Computed values

SiO₂ in the amorphous state, one N2 molecule, at one cell's bottleneck, in a ring of 9 Si and 9 O atoms, centred 2.23 Å from the nearest atom of the undisturbed glass, closest contact N to O 2.60 Å, at the transition state / r2SCAN+rVV10 (remark: a learned potential made the glass) / sum of the net Bader charges of the molecule's atoms: -0.01 e / length of the intramolecular bond (r_intra): 1.112 Å / greatest distance moved by any atom of the glass: 0.37 Å / strain energy E_strain of the host glass: 0.40 eV
MoOF₄ on B-precovered Mo(110) (23.2 B/nm²), 1.12 nm² cell / rev-vdW-DF2 (remark: this method missed its lab check on clean surfaces; it may split as it lands; it binds differently on the clean surface) / coverage-induced change in adsorption energy from the clean surface (positive if weaker): 3.17 eV
gas-phase reaction AlCl2(OtBu) → AlCl(OtBu) + Cl / a collision-limit estimate on CCSD(T)//PBE0-D3(BJ) (remark: not checked against measurements) / maximum possible log10 k∞ at 200 °C, k∞ in s⁻¹: -36.6 / maximum possible log10 k∞ at 300 °C, k∞ in s⁻¹: -27.3 / maximum possible log10 k∞ at 400 °C, k∞ in s⁻¹: -20.7
bare Ru(0001) surface, reaction C4H9S* + NH3 → BuSH + NH2* at a full inhibitor layer of butanethiol (bound by BuSH → C4H9S* + ½ H2; 5.7 per nm²), 1.57 nm² cell / optB88-vdW//r2SCAN+rVV10 (remark: r2SCAN+rVV10 missed its lab check on layers' densities and losses) / reaction energy to the adsorbed products, relative to the separated reactants: 0.92 eV / overall energy change of reaction from isolated reactants to isolated products: 1.83 eV / gaseous product desorption energy: 0.91 eV
wurtzite Al0.83Sc0.17N with La on 16.7% of the cation sites, stress-free, one quasi-random Al32Sc8La8N48 cell / DFT-LDA (remark: the same calculation in r2SCAN+rVV10 missed its lab check) / thickness-extensional coupling factor squared, k_t²: 15.3 %
formation of Rh(acac)* and CH₃C(O)CHC(CH₂)O* from the adsorbed acetylacetonato complex Rh(CH₃C(O)CHC(CH₂)O)(acac) on Rh(211), acac: acetylacetonate / r2SCAN+rVV10//rev-vdW-DF2 (remark: the same calculation in rev-vdW-DF2 missed its lab check; the slab's lower magnetic state isn't used) / energy barrier for the surface reaction from the adsorbed initial state: 0.91 eV
Cu self-diffusion along the coincidence interface of Cu(111) with Al-terminated wurtzite AlN(0001), matched at 13:9 surface cells, rotated by 13.9°, AlN strained by -2.2% and -2.2% / RPBE (remark: the same calculation in r2SCAN missed its lab check; an idealized interface) / vacancy migration barrier along [-101] (Cu vacancy): 0.66 eV / vacancy migration barrier along [1-21] (Cu vacancy): 0.66 eV / E_m of the Cu self-interstitial along [-101]: 0.39 eV / E_m of the Cu self-interstitial along [1-21]: 0.39 eV
an N dangling bond (backed by three Ga) near the interface of SiO2 on the polar faces of Al0.25Ga0.75N, 0.9 Å into the Al0.25Ga0.75N from interface 2, the N face, (000-1), of Al0.25Ga0.75N against SiO2, total charge 0, reaction: N• + H2 → N-H + H / r2SCAN+rVV10 (remark: one path at one site in one model; not checked against measurements) / energy of reaction (final minus initial state): -0.34 eV
Si dangling bond with two Si and one O back bonds near the Si(001)/Al₂O₃ interface, 0.6 Å into the Si from interface 1, the upper (001) face of Si against Al2O3, total charge +1, reaction: Si-H + H in a bond of the channel → bare Si + H2 / r2SCAN meta-GGA (remark: one path at one site in one model; an end point may not be fully relaxed; the path dips below its end; the same calculation in HSE06 missed its lab check) / energy of reaction (final minus initial state): 0.21 eV
m-hafnium oxide, interstitial Fe (Feᵢ), charge 0, spin 1, about C1 symmetry, nucleus: O with 3 Hf at 2.06 to 2.18 Å, 2.52 Å from the atom with the most spin / DD-PBE0 on HSE06 geometries / ¹⁷O isotropic hyperfine coupling constant: -10.9 MHz / ¹⁷O axial hyperfine parameter b with A∥ = a + 2b: -2.53 MHz / ¹⁷O quadrupolar coupling constant C_Q: 1.65 MHz / Voronoi spin population of the atom: 0.020 electrons
AlH₂Cl* → AlHCl* + H* on Al/Ir-terminated IrAl(110) / harmonic transition-state theory on r2SCAN+rVV10//rev-vdW-DF2 (remark: the same calculation in rev-vdW-DF2 missed its lab check on barriers) / log10 of the reactive sticking coefficient at 300 °C: 0.0
a-InGaZnO₄ (low density, 5.24 g/cc), O atom (bonded to 3 In and 1 Ga; 3.50 Å from the defect) at an O vacancy (charge +2; the missing O was bonded to 2 Ga and 1 Zn; nearest metals Zn at 2.3 Å, Ga at 2.5 Å, Ga at 2.7 Å, In at 3.3 Å and Ga at 3.8 Å) / HSE06 on r2SCAN geometries (remark: such values missed their lab check; a learned potential made the glass; includes a lasting rearrangement of the glass) / ¹⁷O quadrupolar coupling constant C_Q: -2.63 MHz
amorphous In-Ga-Zn oxide (In:Ga:Zn = 1:3:2), Ga atom (neighbours O at 1.87, 1.89 and 1.90 Å; H at 1.56 Å; nearest metal Ga at 2.93 Å; 1.56 Å from the defect) at an O vacancy holding two H (charge +2; as one H on metal and a hydroxyl; the missing O was bonded to 1 In, 1 Ga and 2 Zn; nearest metals Ga at 1.7 Å, Zn at 2.1 Å, Zn at 2.3 Å, In at 2.8 Å and Ga at 3.5 Å) / r2SCAN meta-GGA (remark: not checked against measurements; a learned potential made the glass; without the cell's charged background, about 0.2 eV higher per unit of positive charge; with the core hole its sign may differ) / initial-state Ga 1s core-level binding energy shift relative to the Ga average in the defect-free film: 0.93 eV / initial-state Ga 1s core-level binding energy shift relative to the same atom in the defect-free structure: 0.35 eV
[Cd(H₂O)₇]²⁺(aq) + Cl⁻(aq) ⇌ [CdCl(H₂O)₅]⁺(aq) + 2 H₂O / ωB97M-V/SMD//B3LYP-D4 with no outer waters (remark: this method missed its lab check; the method's mean absolute error on like measurements is 8.1 log units) / log stability constant (log₁₀ K) at 25 °C: 10.9 / Δ_rG° at 25 °C: -62.3 kJ mol⁻¹
Si–O bond scission in Si(OH)₃-OSiH₃, a molecular model of SiO₂, via acidic hydrolysis with H₃O⁺ in water, 2 further explicit waters, etchant at 1 mol/L, associative path / ωB97M-V/SMD//B3LYP-D4 (remark: this method missed its lab check; probably too high, as the hydronium must stay beside the bond) / Gibbs free energy of the reactant complex relative to the separated reactants at 25 °C: 24.9 kJ mol⁻¹ / Gibbs free energy difference ΔG at 25 °C of transition state 1 (Si-O formation accompanied by H transfer) with respect to the sum of the isolated reactants: 77.6 kJ mol⁻¹ / Gibbs energy of the addition intermediate at 25 °C measured from the isolated reactants: 72.1 kJ mol⁻¹ / ΔG(separated reactants → TS2) for Si–O bond cleavage with transfer of hydrogen at 25 °C: 79.6 kJ mol⁻¹ / ΔG of the product complex vs. separated reactants (25 °C): 48.2 kJ mol⁻¹
amorphous Ta₂O₅ with 4.7 OH per square nanometre, following O-H* + MoO₂Cl₂ → O-MoO₂Cl* + HCl, reaction MoO2Cl* + H2 → MoHOCl(OH)*, 1.27 nm² cell, gas at 10 Pa / transition-state theory on HSE06-D3(BJ)//r2SCAN+rVV10 (remark: not checked against measurements; one patch of a glass that a learned potential made; the adsorbed and transition states count from slightly different forms of the surface; the precursor's own reaction is doubtful; the reference surface relaxed to a lower form; the slab has a lower form; with estimated vibrations) / log10 of the surface reaction rate constant relative to the adsorbed state, k in s⁻¹, T = 250 °C: -4.2
amorphous In-Ga-Zn-O (In:Ga:Zn = 4:2:3), In atom (neighbours O at 2.08, 2.18, 2.27, 2.30, 2.50 and 2.60 Å; H at 1.84 Å; nearest metal Ga at 3.06 Å; 1.84 Å from the defect) at an O vacancy holding one H (charge -1; as H on metal; the missing O was bonded to 2 In and 1 Ga; nearest metals In at 1.9 Å, In at 2.1 Å, Ga at 2.9 Å, In at 3.1 Å and Ga at 3.2 Å) / r2SCAN meta-GGA (remark: not checked against measurements; a learned potential made the glass; it may ionize in a larger cell; metals trap two of the electrons, and in HSE06 such forms are almost never as stable as charge +1; includes a lasting rearrangement of the glass; without the cell's charged background, about 0.2 eV higher per unit of positive charge; with the core hole its sign may differ) / initial-state In 1s core-level binding energy shift relative to the In average in the defect-free film: 0.50 eV / initial-state In 1s core-level binding energy shift relative to the same atom in the defect-free structure: 0.45 eV
gas-phase dissociation Co(MeCp)⁺ → Co + MeCp⁺ / ωB97M-V//ωB97X-D3(BJ) (remark: not checked against measurements; unsure, as CCSD(T) disagrees; a ground state's spin is unsure) / 0 K dissociation energy: 4.37 eV
the gas-phase ion-pair formation e⁻ + MoH6 → MoH5⁺ (rearranged) + H⁻ + e⁻ / r2SCAN-D4//ωB97X-D3(BJ) (remark: not checked against measurements) / reaction threshold energy from thermochemistry at 0 K: 9.55 eV
magnesium oxide (MgO), vacancy–N complex (V_O–N_O), in its lowest form at each charge / r2SCAN meta-GGA (remark: not checked against measurements) / relaxation volume in charge state 0: 5.6 Å3
gaseous AlMe2(tBu), name: (tert-butyl)dimethylaluminium / CCSD(T)//ωB97X-D3(BJ) / ionisation energy (vertical): 8.63 eV / adiabatic ionization energy (AIE): 7.78 eV
amorphous SiCN:H dielectric whose H atomic fraction is 21% (represented by Si₄₆N₃₂C₂₆H₂₈), one Ne atom, at one cell's bottleneck, in a ring of 9 Si, 4 C and 5 N atoms, centred 1.45 Å from the nearest atom of the undisturbed glass, closest contact Ne to H 1.82 Å / rev-vdW-DF2 on r2SCAN+rVV10 geometries (remark: not checked against measurements; the glass is a bond-switching model) / permeation activation energy E_P (maximum along the most favorable pathway through the glass, measured from the free gas): 1.22 eV / activation energy for diffusion, from the most stable site to the top of the easiest path through the glass: 1.24 eV
gas-phase reaction NBr2 → NBr + Br / r2SCAN-D4//PBE0-D3(BJ) (remark: not checked against measurements) / ΔH_diss(298 K) of the bond: 159.5 kJ mol⁻¹
gaseous HfCl2, name: hafnium dichloride / ωB97M-V//ωB97X-D3(BJ) (remark: not checked against measurements) / ionisation energy (vertical): 8.28 eV / adiabatic ionization energy (AIE): 7.66 eV / VEA: 1.16 eV / adiabatic electron affinity (EA_a): 1.25 eV